Computed values

crystal & space group & method & remark & result \\
\hline
C$_{5}$H$_{7}$I$_{2}$N$_{5}$ & Pnma & TASK & - & directionally averaged hole effective mass (harmonic mean) 5.067 mₑ \\
SrCuSeF & P4/nmm & DFT-LDA & doubtful & directionally averaged hole effective mass (harmonic mean) 0.580 mₑ \\
cinnabar (HgS) & - & rev-vdW-DF2 & - & directionally averaged hole effective mass (harmonic mean) 1.158 mₑ \\
KTlGe$_{2}$H$_{6}$ & Pm & GGA-PBEsol & - & directionally averaged hole effective mass (harmonic mean) 0.985 mₑ; G$_{Hill}$ 5.95 GPa; modulus of elasticity (Hill average) 15.47 GPa; polycrystalline Poisson's ratio ν (Hill average) 0.300; longitudinal acoustic velocity (polycrystalline average) 2.246 km/s \\
In$_{4}$SiO$_{8}$ & C2/m & WC & doubtful & directionally averaged hole effective mass (harmonic mean) 3.422 mₑ \\
NaBrF$_{6}$ & R$\bar{3}$m & LDA (VWN) & - & directionally averaged hole effective mass (harmonic mean) 1.610 mₑ \\
GaAl4N2As3 & I-4m2 & SG4 & doubtful & directionally averaged hole effective mass (harmonic mean) 0.410 mₑ \\
Ba2SrMoO6 & Fm-3m & MS-PBEl & doubtful & directionally averaged hole effective mass (harmonic mean) 2.018 mₑ \\